La4SrBa2O9 [R3, rhombohedral] was studied in DD-RSH-CAM, where its computed E_gap equals 5.85 eV. Within TASK, PNSe [I2_12_12_1, orthorhombic] (remark: doubtful) is found to have a me* of 0.78 m_e. Within DFT-HSE06, TaW5Nb2 [I4/mmm] (on the lattice of TaW5Mo2) is found to have a computed E_gap of 0.00 eV. Within PBEsol+DMFT, PtMn3N antiperovskite (remark: not the ground state) is found to have a largest long-lived d-shell local moment in the paramagnetic state of 3.559 μB and a largest equal-time local magnetic moment of any d shell of 3.732 μB. TiWHf2Si4 [Pmm2, orthorhombic] was studied in DFT-r2SCAN, where its enthalpy of formation equals -0.30 eV atom⁻¹. GaHf2Ge3 [R-3m, rhombohedral] was studied in DFT-HSE06, where its density of electronic states g(E) within roughly 0.2 eV on either side of the Fermi level equals 0.515 states/eV per atom. Within DFT-HSE06, Zn3PbSe2STe [Cm, monoclinic] (keeping the CdZn3Se2STe lattice) is found to have an average distance from each atom to its closest neighbor of 2.469 Å and an average distance from the Pb site to its 4 nearest neighbors of 2.844 Å. Within DFT-r2SCAN, In [I4/mmm] (+0.8% uniaxial strain along [110]) is found to have an electron-phonon mass enhancement parameter λ of 1.217 and an electronic mean free path at T = 300 K of 7.150 nm. In the lab, unstrained In (I4/mmm) shows an electron–phonon coupling constant of 0.81. CrCoCu2O4 [C2/m, monoclinic] ((001) in-plane biaxial strain of +2.4%) was studied in DFT-HSE06, where its total magnetic moment per atom equals 0.00 μ_B/atom. Pd3La2Ge [R-3m, rhombohedral] was studied in DFT-HSE06, where its density of electronic states g(E) within roughly 0.2 eV on either side of the Fermi level equals 0.527 states/eV per atom. Within MACE-MPA-0 (machine-learned potential), SnAg4Mg [F-43m, cubic] (keeping the MgCu4Sn lattice) is found to have a lowest optical phonon frequency at Γ (imaginary shown as negative) of -100.0 cm-1. Within DFT-PBEsol, PtRu2 [Immm, orthorhombic] is found to have a lowest optical phonon frequency at Γ (imaginary shown as negative) of 129.8 cm-1, an electron-phonon mass enhancement parameter λ of 0.378 and an electronic mean free path at T = 300 K of 7.770 nm.